With PET-OMat-S (machine-learned potential), we obtain for NiAgCu2 (space group No. 156) a V/N of 13.1 A^3/atom.
Calculations on galena (PbS) (space group Fm-3m) with B3PW91 yield a calculated band-gap energy of 1.43 eV. In experiments on PbS (Fm-3m), the band gap is 0.39 eV (300 K).
Calculations on Bi at the Si position (site 2 of 2) in HfZrSi2O8 (space group No. 119) (1 out of 6) with SevenNet-l3i5 (machine-learned potential) yield a substitution energy of 8.59 eV.
With PET-MAD-S 1.6 (machine-learned potential), we obtain for a neutral vacant Te site (next to 3 Ge) in a sheet of GST-124 (28-atom supercell, referenced to the pure elements) a defect formation enthalpy ΔH_f of 1.47 eV.
With rev-vdW-DF2, we obtain for a (0 0 1)-oriented surface of chromium monoboride (space group No. 63) (thickness t = 8.7 Å) a work function φ of 4.99 eV. Experiment gives CrB (Cmcm) a work function of 3.03 eV (298 K).
With DFT (PBEsol), we obtain for a (1 1 0)-oriented surface of sodium iodide (space group No. 225) (thickness t = 6.8 Å) a γ_surf of 0.24 J/m².
Calculations on the (100) surface of ZrSiS (space group P4/nmm) (3.5 Å film) with DFT (PBEsol) yield a γ_surf of 1.25 J/m².
Calculations on a (11-20)-oriented surface of wurtzite mercury(II) selenide (thickness t = 4.3 Å) with DFT (PBEsol) yield an ionization potential (IP) of 5.45 eV. When HgSe (F-43m) is measured, the ionisation energy is 5.8 eV (photoelectric threshold).
Calculations on a (10-10)-oriented surface of Hf2CN (space group No. 164) (thickness t = 5.5 Å) with r2SCAN+SOC yield a calculated band-gap energy of 0.00 eV.
With MACE-MPA-0 (machine-learned potential), we obtain for NiCuAl (space group No. 156) (remark: without LO-TO splitting) an ω_max(Γ) of 310 cm^-1.
With DFT (PBE), we obtain for the (111) surface of PdRu3 (space group Pm-3m) (13.1 Å film) (remark: doubtful: it includes the strain energy of another functional's geometry) a γ_surf of 2.02 J/m².
With DFT (r2SCAN), we obtain for the (010) surface of Pd2SiGe (space group Pmc21) (12.3 Å film) an average nearest-neighbor distance ⟨d_NN⟩ of 2.441 Å, a slab thickness between the outermost nuclei of 11.16 Å and a closest atom–atom distance of 2.362 Å.